Calculated properties

formula; case; functional; remark; result
Me2AlCl adsorbed on the Si(100)-(2×1) surface with each dimer atom capped by one F; not dissociated, surface concentration 0.85E14 cm-2; r2SCAN+rVV10; at best metastable, as a reacted form is lower in r2SCAN+rVV10; "Bader charge on the adsorbate (net, positive for electron loss) 0.11 e; ΔE_vac on adsorption -0.31 eV"
CH3C(CH2)(CH3)N(ads) on the mixed Mo–Si termination of tetragonal MoSi2(110); -; rev-vdW-DF2; -; "Bader charge on the adsorbate (net) -1.72 e; adsorption-induced work function change at a coverage of one adsorbate per 1.25 nm² -0.26 eV; wavenumber of the stiffest harmonic adsorbate mode 3011 cm-1"
ZnMe2 adsorbed on bare wurtzite ZnO(10-10); not dissociated, surface concentration 0.75E14 cm-2; r2SCAN+rVV10; at best metastable, as a reacted form is lower in r2SCAN+rVV10; "Bader charge on the adsorbate (net, positive for electron loss) 0.11 e; ΔE_vac on adsorption -0.33 eV"
Al(dmap) adsorbed on Al-terminated θ-CuAl2(001); dmap: 1-dimethylamino-2-propoxide; rev-vdW-DF2; -; "Bader charge on the adsorbate (net) 0.04 e; adsorption-induced work function change at a coverage of one adsorbate per 1.46 nm² -1.28 eV; wavenumber of the stiffest harmonic adsorbate mode 3036 cm-1"
SiH3Cl on Cl-covered, Si-terminated TiSi2(111) (C54 phase, Cl coverage 10.3 nm⁻²); slab cell with a surface area of 1.36 nm²; rev-vdW-DF2; "the surface itself rearranges; the layer rearranges into a lower form than its reference; the layer has a lower arrangement that the search missed; may include a further rebuilding of the surface"; "Bader charge on the adsorbate (net) 0.01 e; adsorption-induced work function change -0.08 eV; wavenumber of the stiffest harmonic adsorbate mode 2201 cm-1"
adsorbed MoO2 on Mo(110) with preadsorbed O at 10.7 atoms/nm²; slab cell with a surface area of 1.12 nm²; rev-vdW-DF2; "the layer rearranges into a higher form than its reference, and a lower one may exist; the layer has a lower arrangement that the search missed"; "Bader charge on the adsorbate (net) -0.62 e; adsorption-induced work function change 0.47 eV; wavenumber of the stiffest harmonic adsorbate mode 965 cm-1"
CH3CH adsorbate on IrSi(011) with Si termination, indexed with axes b < a < c; -; rev-vdW-DF2; -; "Bader charge on the adsorbate (net) -0.72 e; adsorption-induced work function change at a coverage of one adsorbate per 1.57 nm² -0.18 eV; wavenumber of the stiffest harmonic adsorbate mode 2981 cm-1"
Cr(CO)6 adsorbed on the clean Rh(111) surface; not dissociated, surface concentration 1.01E14 cm-2; r2SCAN+rVV10; at best metastable, as a reacted form is lower in r2SCAN+rVV10; "Bader charge on the adsorbate (net, positive for electron loss) -0.08 e; work function change upon adsorption -0.45 eV"
ZrCl4 adsorbed on the clean Al(111) surface; not dissociated, surface concentration 0.91E14 cm-2; r2SCAN+rVV10; some Bader basins are ill defined; Bader charge on the adsorbate (net, positive for electron loss) -1.01 e
SiH2N(CH3)2 on a ScSi(010) surface terminated by both Sc and Si atoms (indexed with c < a < b); -; rev-vdW-DF2; the program warned about an electronic state; "Bader charge on the adsorbate (net) -0.73 e; adsorption-induced work function change at a coverage of one adsorbate per 1.16 nm² 0.37 eV; wavenumber of the stiffest harmonic adsorbate mode 3003 cm-1"
WF6 adsorbed on the clean Si-Co-Si-terminated CoSi2(111) surface; not dissociated, surface concentration 0.91E14 cm-2; r2SCAN+rVV10; at best metastable, as a reacted form is lower in r2SCAN+rVV10; "Bader charge on the adsorbate (net, positive for electron loss) -0.13 e; work function change upon adsorption 0.20 eV"
SiH4 adsorbed on α-quartz SiO2(10-10) with 7.6 vicinal silanols per nm²; not dissociated, surface concentration 0.76E14 cm-2; r2SCAN+rVV10; -; "Bader charge on the adsorbate (net, positive for electron loss) 0.01 e; ΔE_vac on adsorption -0.01 eV"
CH3CH2C(O)CHCHCHCH adsorbed on Ir(111); -; rev-vdW-DF2; -; "Bader charge on the adsorbate (net) -0.49 e; adsorption-induced work function change at a coverage of one adsorbate per 1.03 nm² -1.34 eV; wavenumber of the stiffest harmonic adsorbate mode 3032 cm-1"
HNMe2 adsorbed on amorphous HfO2 with 6.7 F per nm²; not dissociated, surface concentration 0.84E14 cm-2; r2SCAN+rVV10; "one small patch, and a learned potential made the glass; the surface is metastable, as it has a lower form; a bond of the surface opens"; "Bader charge on the adsorbate (net, positive for electron loss) 0.13 e; ΔE_vac on adsorption -0.71 eV"
CH3N(C)CH adsorbed on Ru(0001); -; rev-vdW-DF2; -; "Bader charge on the adsorbate (net) -0.65 e; adsorption-induced work function change at a coverage of one adsorbate per 1.02 nm² -0.90 eV; wavenumber of the stiffest harmonic adsorbate mode 3053 cm-1"
adsorbed Al(C2H5)3 on Al3Sc(111) (mixed Al/Sc termination, Cl precoverage 6.9 nm⁻²); slab cell with a surface area of 1.16 nm²; rev-vdW-DF2; -; "Bader charge on the adsorbate (net) 0.09 e; adsorption-induced work function change 0.40 eV; wavenumber of the stiffest harmonic adsorbate mode 2986 cm-1"
NbF adsorbed on Si-terminated NbSi2(10-12); -; rev-vdW-DF2; -; "Bader charge on the adsorbate (net) 0.58 e; adsorption-induced work function change at a coverage of one adsorbate per 1.53 nm² 0.17 eV; wavenumber of the stiffest harmonic adsorbate mode 621 cm-1"
HBr/hydroxylated anatase TiO2(001), terminal OH density 4.7 nm⁻²; not dissociated, surface concentration 0.78E14 cm-2; r2SCAN+rVV10; "the real surface's reconstruction is left out; at best metastable, as a reacted form is lower in r2SCAN+rVV10"; "Bader charge on the adsorbate (net, positive for electron loss) -0.01 e; ΔE_vac on adsorption 0.33 eV"
SiCl(ads) on HfSi(210) (Si-term., b < c < a); -; rev-vdW-DF2; some starts fell apart, so it may be short-lived; "Bader charge on the adsorbate (net) -0.53 e; adsorption-induced work function change at a coverage of one adsorbate per 1.07 nm² 0.24 eV; wavenumber of the stiffest harmonic adsorbate mode 297 cm-1"
Ni(PF3)3 surface species on a NiSi2(111) slab with silicon termination; -; rev-vdW-DF2; -; "Bader charge on the adsorbate (net) -0.15 e; adsorption-induced work function change at a coverage of one adsorbate per 1.54 nm² 0.12 eV; wavenumber of the stiffest harmonic adsorbate mode 854 cm-1"
CCN/NiSi(111) with mixed Ni/Si termination; -; rev-vdW-DF2; -; "Bader charge on the adsorbate (net) -3.09 e; adsorption-induced work function change at a coverage of one adsorbate per 1.16 nm² 0.06 eV; wavenumber of the stiffest harmonic adsorbate mode 1233 cm-1"
clean c-TaN(100) substrate, distorted, after ZrCl4 adsorption; not dissociated, surface concentration 0.65E14 cm-2; r2SCAN+rVV10; "the thin slab distorts; the surface is metastable, as it has a lower form"; "Bader charge on the adsorbate (net, positive for electron loss) -0.94 e; work function change upon adsorption 0.33 eV"
Ni(CH3NC(CH3)NCH2) adsorbed on Al/Ni-terminated NiAl(110); -; rev-vdW-DF2; -; "Bader charge on the adsorbate (net) -1.18 e; adsorption-induced work function change at a coverage of one adsorbate per 0.94 nm² -1.24 eV; wavenumber of the stiffest harmonic adsorbate mode 3058 cm-1"
OSiO adsorbed on Ru/Si-terminated CsCl-type RuSi(110); -; rev-vdW-DF2; "the surface itself rearranges; a pose that displaces a surface atom is lower"; "Bader charge on the adsorbate (net) -1.09 e; adsorption-induced work function change at a coverage of one adsorbate per 0.97 nm² 0.32 eV; wavenumber of the stiffest harmonic adsorbate mode 911 cm-1"
CHNH/TiN(100) with mixed N/Ti termination; -; rev-vdW-DF2; -; "Bader charge on the adsorbate (net) -0.63 e; adsorption-induced work function change at a coverage of one adsorbate per 1.07 nm² -0.03 eV; wavenumber of the stiffest harmonic adsorbate mode 3271 cm-1"
CH4/GaAs(110), clean surface; not dissociated, surface concentration 0.74E14 cm-2; r2SCAN+rVV10; -; "Bader charge on the adsorbate (net, positive for electron loss) -0.02 e; ΔE_vac on adsorption -0.11 eV"
atomic Si adsorbed on Si-terminated Mo5Si3(110); -; rev-vdW-DF2; -; "Bader charge on the adsorbate (net) 0.04 e; adsorption-induced work function change at a coverage of one adsorbate per 1.01 nm² -0.03 eV; wavenumber of the stiffest harmonic adsorbate mode 249 cm-1"
HNMe2 adsorbed on a free monolayer of MoS2; not dissociated, surface concentration 0.72E14 cm-2; r2SCAN+rVV10; -; "Bader charge on the adsorbate (net, positive for electron loss) 0.05 e; ΔE_vac on adsorption -0.39 eV"
SiClCH3/Ti5Si3(0001) with mixed Si/Ti termination; -; rev-vdW-DF2; "the program warned about an electronic state; some starts fell apart, so it may be short-lived"; "Bader charge on the adsorbate (net) -0.94 e; adsorption-induced work function change at a coverage of one adsorbate per 1.44 nm² 0.03 eV; wavenumber of the stiffest harmonic adsorbate mode 3033 cm-1"
CH3C(CH2)N* on W(110); -; rev-vdW-DF2; -; "Bader charge on the adsorbate (net) -1.28 e; adsorption-induced work function change at a coverage of one adsorbate per 1.14 nm² -0.54 eV; wavenumber of the stiffest harmonic adsorbate mode 3027 cm-1"
WF6 on hydroxylated bixbyite Y2O3(111) with 3.1 bridging OH per nm²; not dissociated, surface concentration 0.52E14 cm-2; r2SCAN+rVV10; a bond of the surface opens; "Bader charge on the adsorbate (net, positive for electron loss) -0.82 e; ΔE_vac on adsorption 0.86 eV"
CH3N(CH)CH3/RhAl(110) with mixed Al/Rh termination; -; rev-vdW-DF2; -; "Bader charge on the adsorbate (net) 0.11 e; adsorption-induced work function change at a coverage of one adsorbate per 1.01 nm² -1.49 eV; wavenumber of the stiffest harmonic adsorbate mode 3058 cm-1"